- ZnO in No. 186, interstitial lithium at an IDB*-type inversion domain boundary on the (10-10) plane, in the q = +1 charge state: r2SCAN meta-GGA Bader charge of Li at the lowest-energy site in the fault 0.89 e, d_NN(Li), lowest-energy fault site 2.005 angstrom, Q_Bader(Li), far from the fault 0.88 e, shortest interatomic distance to Li at a site far from the fault 1.909 angstrom
- WSi2 in No. 139, Li_i diffusion: r2SCAN meta-GGA Bader charge on Li at the saddle point 0.76 e, local magnetic moment on Li in the transition state 0.0 Bohr magnetons, defect relaxation volume in the saddle-point configuration 13.9 Å³, minimum Li-Si distance at the transition state 1.86 angstrom, minimum Li-W distance at the transition state 2.16 angstrom